DFT results

sX-LDA gives a (010) slab of Ga3AlBAs5 (space group Cm, #8) (3.9 Å thin film) an E_vac − E_VBM of 5.89 eV.
DFT-r2SCAN gives a (11-20) slab of CsTlZn2Sb2 (cesium thallium zinc antimonide) (space group P-3m1, #164) (9.0 Å thin film) an E_vac − E_VBM of 3.74 eV.
DFT-HSE06 predicts that a sheet of TiBr2 has an E_vac − E_VBM of 4.81 eV.
DFT-r2SCAN gives a (11-20) slab of MgCrF6 (magnesium chromium fluoride) (space group P312, #149) (9.6 Å thin film) an E_vac − E_VBM of 8.75 eV.
r2SCAN+SOC predicts that a (010) slab of AcCN2F (space group P21/m, #11) (10.3 Å thin film) has an E_vac − E_VBM of 4.63 eV.
DFT-r2SCAN predicts that a (11-20) slab of Cd3HgTe4 (cadmium mercury telluride) (space group P3m1, #156) (4.6 Å thin film) has an E_vac − E_VBM of 5.68 eV.
DFT-HSE06 gives a (001) slab of Sr-Pb compound Sr2Pb (space group Pnma, #62) (10.1 Å thin film) an E_vac − E_VBM of 2.71 eV.
DFT-r2SCAN gives the (100) surface of Rb2NiSb2 (space group Cmcm) (7.3 Å film) an E_vac − E_VBM of 2.31 eV.
r2SCAN+rVV10 predicts that a (010) slab of Na2AuCoO4 (sodium gold cobalt oxide) (space group Amm2, #38) (9.0 Å thin film) (remark: not the ground state) has an E_vac − E_VBM of 4.25 eV.
DFT-r2SCAN predicts that an atomically thin sheet of ZrBrCl (space group R3m, #160) (layer count 3) (remark: doubtful) has an E_vac − E_VBM of 4.18 eV.
DFT-PBEsol gives a (100) slab of CaHOF (space group Pmn21, #31) (8.8 Å thin film) an E_vac − E_VBM of 5.42 eV.
DFT-HSE06 predicts that the (110) surface of CaPtAs (space group Pmc21) (11.7 Å film) has an E_vac − E_VBM of 4.06 eV.
r2SCAN+rVV10 predicts that an atomically thin sheet of SnGeSb4Te8 (space group C2/m, #12) (layer count 2) has an E_vac − E_VBM of 4.73 eV.
DFT-HSE06 gives a (110) slab of SnSiGe2 (space group Imm2, #44) (H-passivated thin film, t = 7.8 Å) an E_vac − E_VBM of 5.19 eV.
DFT (LDA) predicts that a (010) slab of InGaS2 (indium gallium sulfide) (space group C2/c, #15) (11.9 Å thin film) has an E_vac − E_VBM of 5.84 eV.
DFT-HSE06 predicts that the (100) surface of Mg2Zn3S5 (space group Imm2) (5.8 Å film) has an E_vac − E_VBM of 6.76 eV.